DFT results

formula	symmetry	case	method	remark	result
CuIn2Bi	R3m, rhombohedral	+2.4% isotropic strain within the (0001) plane	r2SCAN	doubtful	energy relative to the unstrained structure 6.669 meV/atom
Tl2PbBr4	C2/m, monoclinic	-2.4% uniaxial strain parallel to [100]	PET-OMAD-S (machine-learned potential)	-	energy relative to the unstrained structure 0.310 meV/atom; σ_uniaxial (tensile > 0) -0.115 GPa
HfPtGe	Pnma, orthorhombic	+1.5% biaxial strain in (010), no Poisson relaxation	HSE12s	-	energy relative to the unstrained structure 9.921 meV/atom; avg. in-plane stress (+ = tension) 6.116 GPa
In4AlN4Sb	R3m	-1% biaxial strain in the (0001) plane	PET-MAD-S 1.6 (machine-learned potential)	-	energy relative to the unstrained structure 2.714 meV/atom; avg. in-plane stress (+ = tension) -2.436 GPa
SrBi2SnO6	R3, rhombohedral	-1.6% isotropic strain within the (10-10) plane	PBEsol	-	energy relative to the unstrained structure 1.843 meV/atom; avg. in-plane stress (+ = tension) -1.081 GPa
MnFeSn	Pnma, orthorhombic	-3.6% biaxial strain in (001), no Poisson relaxation	MACE-MPA-0 (machine-learned potential)	-	energy relative to the unstrained structure 33.44 meV/atom; avg. in-plane stress (+ = tension) -10.23 GPa
CdBr2	-	two-dimensional (2D) nanosheet, uniaxial strain of +1% in the sheet plane, transverse to the shortest primitive vector	BLYP	-	energy relative to the unstrained structure 0.156 meV/atom; uniaxial membrane stress (negative in compression) 0.183 N/m
Te3As4	R-3m	+2.4% biaxial strain in the (0001) plane	r2SCAN+D3(BJ)	-	energy relative to the unstrained structure 9.047 meV/atom; avg. in-plane stress (+ = tension) 2.348 GPa
alpha-Cr	-	under +4.5% shear between [001] and [110]	PET-MAD-S 1.6 (machine-learned potential)	-	energy relative to the unstrained structure 7.168 meV/atom; σ_shear 4.445 GPa
YWAs3	P21/m	-1% biaxial strain in the (001) plane	r2SCAN	-	energy relative to the unstrained structure 1.393 meV/atom; avg. in-plane stress (+ = tension) -0.692 GPa
InAl3P3Sb	Pmm2	+1% uniaxial strain along [001]	MACE-MPA-0 (machine-learned potential)	-	energy relative to the unstrained structure 0.435 meV/atom; σ_uniaxial (tensile > 0) 0.597 GPa
CdZn7O8	P3m1	+1% biaxial strain in the (11-20) plane	PBEsol	-	energy relative to the unstrained structure 1.300 meV/atom; avg. in-plane stress (+ = tension) 1.824 GPa
DyCuNiGe2	I-4m2, tetragonal	-4.5% [100] uniaxial strain, lateral dimensions fixed	MACE-MPA-0 (machine-learned potential)	-	energy relative to the unstrained structure 19.58 meV/atom; σ_uniaxial (tensile > 0) -8.662 GPa
KH2PO3Se	Cm, monoclinic	under +2.4% shear between [100] and [010]	PET-OMAD-S (machine-learned potential)	-	energy relative to the unstrained structure 0.541 meV/atom; σ_shear 0.485 GPa
RuAsSe	P21, monoclinic	+3% biaxial strain in (001), no Poisson relaxation	PBEsol	-	energy relative to the unstrained structure 34.66 meV/atom; avg. in-plane stress (+ = tension) 10.00 GPa
Cd2Hg2Te3S	P1	-1% uniaxial strain along [001]	Stillinger-Weber (force field)	-	energy relative to the unstrained structure 0.397 meV/atom; σ_uniaxial (tensile > 0) -0.402 GPa
Rb4O8ICl3	Imm2, orthorhombic	+2% [010] uniaxial strain, lateral dimensions fixed	PET-OMAD-S (machine-learned potential)	-	energy relative to the unstrained structure 0.745 meV/atom; σ_uniaxial (tensile > 0) 0.569 GPa
Pb3Sn2SSe4	R3m, rhombohedral	-1.5% isotropic strain within the (0001) plane	PBEsol	-	energy relative to the unstrained structure 3.019 meV/atom; avg. in-plane stress (+ = tension) -1.180 GPa
Cd7HgS7Se	R3m, rhombohedral	+1% uniaxial strain parallel to [0001]	r2SCAN	-	energy relative to the unstrained structure 0.451 meV/atom; σ_uniaxial (tensile > 0) 0.666 GPa
Pd2CoSn4	C2/m	-1.5% biaxial strain in the (001) plane	PET-MAD-S 1.6 (machine-learned potential)	-	energy relative to the unstrained structure 3.503 meV/atom; avg. in-plane stress (+ = tension) -1.957 GPa
Al4CO4	Cmc21, orthorhombic	-1% isotropic strain within the (001) plane	LAK	-	energy relative to the unstrained structure 2.153 meV/atom; avg. in-plane stress (+ = tension) -2.713 GPa
In4Al2P3Sb2As	R3, rhombohedral	-2.25% isotropic strain within the (10-10) plane	vdW-DF2	-	energy relative to the unstrained structure 8.280 meV/atom; avg. in-plane stress (+ = tension) -2.006 GPa
hexagonal CdSe	-	under +2.25% shear between [11-20] and [0001]	Stillinger-Weber (force field)	-	energy relative to the unstrained structure 1.265 meV/atom; σ_shear 0.649 GPa
MoO3	Cmcm, orthorhombic	-1% uniaxial strain parallel to [100]	r2SCAN+rVV10	-	energy relative to the unstrained structure 1.933 meV/atom; σ_uniaxial (tensile > 0) -4.721 GPa
Ga7AlTeSe7	P3m1	+1% uniaxial strain along [1-100], other dimensions held	rev-vdW-DF2	-	energy relative to the unstrained structure 0.584 meV/atom; σ_uniaxial (tensile > 0) 0.854 GPa
In4GaP4Bi	R3m, rhombohedral	-3% isotropic strain within the (0001) plane	PET-MAD-S 1.6 (machine-learned potential)	-	energy relative to the unstrained structure 17.07 meV/atom; avg. in-plane stress (+ = tension) -3.446 GPa
Fe14CoCd	Cmmm, orthorhombic	+2.4% biaxial strain in (001), no Poisson relaxation	PET-OMat-S (machine-learned potential)	-	energy relative to the unstrained structure 14.56 meV/atom; avg. in-plane stress (+ = tension) 7.734 GPa
BaAl4O7	C2/c	+3.6% uniaxial strain along [001]	MACE-MPA-0 (machine-learned potential)	-	energy relative to the unstrained structure 8.695 meV/atom; σ_uniaxial (tensile > 0) 5.427 GPa
Sr4CrFeO6	C2/m	+0.8% uniaxial strain along [001]	PBEsol	doubtful	energy relative to the unstrained structure 0.302 meV/atom; σ_uniaxial (tensile > 0) 1.037 GPa
La4Ti3O12	R-3, rhombohedral	-0.8% isotropic strain within the (0001) plane	PBEsol	-	energy relative to the unstrained structure 1.826 meV/atom; avg. in-plane stress (+ = tension) -2.783 GPa
CrRh3	Pm-3m	+2% biaxial strain in the (001) plane	mBEEF	doubtful	energy relative to the unstrained structure 10.57 meV/atom; avg. in-plane stress (+ = tension) 6.654 GPa
GeSb2Te4	R3m, rhombohedral	under +0.75% shear between [1-100] and [0001]	r2SCAN+rVV10	-	energy relative to the unstrained structure 0.073 meV/atom; σ_shear 0.103 GPa